Computed values

Within r²SCAN, Zr5CTe3 in #12 is found to have a Wulff-averaged surface energy of 0.61 J/m², an area fraction of the dominant facet family in the Wulff shape of 49 %, a particle flatness (Wulff model) of 1.47, an elongation of the equilibrium crystal shape of 1.83, an equilibrium crystal shape (ECS) sphericity Ψ of 0.79 and a formation energy of a 5 nm nanoparticle of -0.735 eV/atom.
Rb2BeGeTe2Se2 in #15 was studied in r²SCAN+rVV10, where its Wulff-averaged surface energy equals 0.24 J/m², its area fraction of the dominant facet family in the Wulff shape equals 40 %, its particle flatness (Wulff model) equals 1, its elongation of the equilibrium crystal shape equals 2.46, its equilibrium crystal shape (ECS) sphericity Ψ equals 0.84 and its formation energy of a 5 nm nanoparticle equals -0.753 eV/atom.
Within GGA-PBEsol, TlTa6W2Si8N20 in #187 is found to have a Wulff-averaged surface energy of 0.32 J/m², an area fraction of the dominant facet family in the Wulff shape of 92 %, a particle flatness (Wulff model) of 19.88, an elongation of the equilibrium crystal shape of 1 and an equilibrium crystal shape (ECS) sphericity Ψ of 0.30.
Within r²SCAN+rVV10, CsSc6Zr3Te12 in P-62m is found to have a Wulff-averaged surface energy of 0.39 J/m², an area fraction of the dominant facet family in the Wulff shape of 59 %, a particle flatness (Wulff model) of 2.96, an elongation of the equilibrium crystal shape of 1, an equilibrium crystal shape (ECS) sphericity Ψ of 0.76 and a formation energy of a 5 nm nanoparticle of -1.177 eV/atom.
Sr4MnO6 in #167 was studied in GGA-PBEsol, where its Wulff-averaged surface energy equals 0.97 J/m², its area fraction of the dominant facet family in the Wulff shape equals 43 %, its particle flatness (Wulff model) equals 1, its elongation of the equilibrium crystal shape equals 1.27, its equilibrium crystal shape (ECS) sphericity Ψ equals 0.94 and its formation energy of a 5 nm nanoparticle equals -2.509 eV/atom.
MgVRh2 in #225 was studied in r²SCAN, where its Wulff-averaged surface energy equals 1.65 J/m², its particle flatness (Wulff model) equals 1, its elongation of the equilibrium crystal shape equals 1 and its formation energy of a 5 nm nanoparticle equals -0.272 eV/atom.
Within r²SCAN+rVV10, InHf3S6 in C2/m is found to have a Wulff-averaged surface energy of 0.36 J/m², an area fraction of the dominant facet family in the Wulff shape of 62 %, a particle flatness (Wulff model) of 3.52, an elongation of the equilibrium crystal shape of 1, an equilibrium crystal shape (ECS) sphericity Ψ of 0.71 and a formation energy of a 5 nm nanoparticle of -1.490 eV/atom.
Within r²SCAN, Cs2RbAl3Si3 in #193 (face: (0 0 1)) is found to have a Wulff-averaged surface energy of 0.49 J/m², an area fraction of the dominant facet family in the Wulff shape of 32 %, a particle flatness (Wulff model) of 1.32, an elongation of the equilibrium crystal shape of 1, an equilibrium crystal shape (ECS) sphericity Ψ of 0.93 and a formation energy of a 5 nm nanoparticle of 0.060 eV/atom.
Within r²SCAN+rVV10, La3RuSbSiO2Br in #129 is found to have a Wulff-averaged surface energy of 0.58 J/m², an area fraction of the dominant facet family in the Wulff shape of 67 %, a particle flatness (Wulff model) of 4.33, an elongation of the equilibrium crystal shape of 1, an equilibrium crystal shape (ECS) sphericity Ψ of 0.67 and a formation energy of a 5 nm nanoparticle of -2.218 eV/atom.
Within r²SCAN, cubic dizirconium carbide is found to have a Wulff-averaged surface energy of 1.98 J/m², an area fraction of the dominant facet family in the Wulff shape of 66 %, a particle flatness (Wulff model) of 1, an elongation of the equilibrium crystal shape of 1, an equilibrium crystal shape (ECS) sphericity Ψ of 0.90 and a formation energy of a 5 nm nanoparticle of -0.454 eV/atom.
Within r²SCAN, ordered ZrSe0.5S0.5 in #86 is found to have a Wulff-averaged surface energy of 0.50 J/m², an area fraction of the dominant facet family in the Wulff shape of 44 %, a particle flatness (Wulff model) of 1, an elongation of the equilibrium crystal shape of 1.08, an equilibrium crystal shape (ECS) sphericity Ψ of 0.85 and a formation energy of a 5 nm nanoparticle of -1.219 eV/atom.
ZnMo2O4 in C2/c was studied in r²SCAN+U, where its Wulff-averaged surface energy equals 1.08 J/m², its area fraction of the dominant facet family in the Wulff shape equals 41 %, its particle flatness (Wulff model) equals 1.4, its elongation of the equilibrium crystal shape equals 1.06, its equilibrium crystal shape (ECS) sphericity Ψ equals 0.85 and its formation energy of a 5 nm nanoparticle equals -1.655 eV/atom.